Simulation summary

We ran vdW-DF-cx on a 2D form of VSe₂ (vanadium(IV) selenide) in P3̄m1, trigonal (2 layers) and found that its net spin moment is 0.1 Bohr magnetons per atom.
We ran PBE on the (0001) surface of Mn3Ir in P63/mmc (4.0 Å film) (remark: doubtful) and found that its mean NN distance is 2.344 Å, its z_max − z_min of the slab's atomic positions is 1.980 Å and its minimum distance between any two atoms is 2.310 Å.
We ran LDA on a neutral Se-on-Mo antisite (next to 6 Se) in Mo2Se3Te in Pmn21 (24-atom cell, from the pure elements) (remark: doubtful: it includes the strain energy of another functional's geometry) and found that its energy of formation is 4.9 eV.
We ran PBE on the (11-20) surface of NaSnP in P63mc (5.9 Å film) and found that its E_surf is 0.5 J m-2.
We ran optB86b-vdW on a 2D form of NbVAs₂Br₂ and found that its net spin moment is 0.2 Bohr magnetons per atom.
We ran BLYP+D3 on ordered Mg₀.₇₅Zn₀.₂₅O in Cmmm, orthorhombic and found that its atomic volume is 10 Å³/atom.
When ordered Ga₀.₅AlIn₀.₅O₃ in Pm, monoclinic is calculated with PBE+D3(BJ) (remark: doubtful: it includes the strain energy of another functional's geometry), the formation energy referenced to the Pm phases of GaAl₃O₆ and GaIn₃O₆ is -43.85 meV per atom.
We ran PET-OMAD-S (machine-learned potential) on Al (aluminium) in I4/mmm, tetragonal and found that its highest Gamma-point phonon wavenumber of the calculated cell is 310.2 cm^-1.
When the (101) surface of PaBr4 in I41/amd (11.8 Å film) is calculated with r2SCAN (remark: doubtful: the cells may differ in a second way, such as a distortion that only some of them made, so their differences needn't come from the stated change), the valence band maximum below the vacuum level is 5.5 eV.
We ran PBEsol on the (112̄0) SnPbSe₂ surface in R3̄m, rhombohedral (4.3 Å film) and found that its computed minimum direct energy gap is 1.350 eV.
We ran r2SCAN on Ni2B in I4/mcm and found that its density of states within about 0.4 eV of the Fermi energy is 0.587 states/eV per atom.
We ran PBE on a 2D form of Pt₃HfSe₈ in P2/m, monoclinic (2 layers) and found that its valence band maximum below the vacuum level is 5.0 eV.
When an indium dopant on a tin site (next to 3 Si and 1 Sn) in ordered Sn₀.₄Si₀.₆ in C2/m, monoclinic (12.5% In) is calculated with r2SCAN, the lattice constant a is 21.46 Å, the b-axis lattice constant is 4.129 Å, the unit-cell edge length c is 5.935 Å, the mean distance between the dopant and its 4 nearest neighbours is 2.641 Å and the relative change in volume per atom is -0.103 %.
When a bromine dopant on a selenium site (next to 3 Hf) in ordered Hf₀.₅Zr₀.₅SSe in P3m1, trigonal (1 in 8) is calculated with PBE+D3(BJ) (remark: doubtful), the total magnetization of the cell is 0.157 μB and the maximum local spin moment is 0.021 μB.
When CoSn₂ (cobalt distannide) in I4/mcm, tetragonal is calculated with r2SCAN, the density of states within about 0.2 eV of the Fermi energy is 0.446 states/eV per atom.
When YSc2In2N5 in Imm2 is calculated with LDA, the atomic volume is 12 Å³/atom.
When the (112̄0) ZnBeO₂ surface in P3m1, trigonal (7.4 Å film) is calculated with PBE, the valence band maximum below the vacuum level is 6.0 eV.
When a silicon dopant on a boron site (site 1 of 2) in GaB₂As₃ in P3m1, trigonal (1 in 8) is calculated with r2SCAN (remark: doubtful), the total magnetization of the cell is 0.432 μB and the maximum local spin moment is 0.024 μB.
We ran HSE06@PBE on a (010)-oriented surface of LaTaO₄ (lanthanum orthotantalate) in P2/c, monoclinic (5.7 Å film) and found that its computed minimum direct energy gap is 6.377 eV.
When a zirconium dopant on an yttrium site in YLiSe₂ in R3̄m, rhombohedral (25% Zr) is calculated with WC (remark: doubtful), the total magnetization of the cell is 0.003 μB and the maximum local spin moment is 0.001 μB.
We ran PBE0@PBE on the (101̄0) Mg₆SeTe₅ surface in P3̄m1, trigonal (3.6 Å film) and found that its computed minimum direct energy gap is 1.949 eV.
When the (110) surface of V3GeN in Cmcm (8.6 Å film) is calculated with r2SCAN, the density of states within about 0.2 eV of the Fermi energy is 0.786 states/eV per atom.
As measured, NbSi2 (P6222) has a formation enthalpy of -32.1 kcal/mol (298 K). When C40 niobium disilicide is calculated with r²SCAN+rVV10 (remark: doubtful: it includes the strain energy of another functional's geometry), the heat of formation is -0.6 eV atom⁻¹.
We ran PBE on the (100) Al₃As₂Sb surface in Imm2, orthorhombic (8.3 Å film) and found that its computed minimum direct energy gap is 1.288 eV.
We ran PET-OMAD-S (machine-learned potential) on GaAlNP in P2221 and found that its bulk elastic modulus is 118 GPa.
When a neutral indium vacancy defect (11-fold site) in In₃Ni₂ in P3̄m1, trigonal (30-atom cell) is calculated with PBE, the density of states within about 0.4 eV of the Fermi energy is 0.419 states/eV per atom.
When MgZnO2 in P4/mmm is calculated with PBE, the heat of formation is -2.0 eV atom⁻¹.
We ran LDA on a sheet of GaSbSe2Te in R3m (1 layer) (remark: doubtful: it includes the strain energy of another functional's geometry) and found that its heat of formation is -0.2 eV atom⁻¹.
When a (110) thin film of Nb (niobium metal) (about 9 Å thick) is calculated with PBEsol, the work function Φ is 4.6 eV.
We ran LDA on Ni₂Co₂Rh in Immm, orthorhombic and found that its density of states within about 0.4 eV of the Fermi energy is 1.395 states/eV per atom, its spin polarisation of the electronic states near the Fermi level is -32.84 % and its maximum local spin moment is 1.666 μB.
We ran r2SCAN on a neutral iridium vacancy defect in AlIr₂Ti in P4/mmm, tetragonal (32-atom cell, from the pure elements) and found that its energy of formation is 2.1 eV.
We ran rVV10 on a sheet of MoSTe in Cm (1 layer) and found that its energy of cleavage is 0.4 J m-2.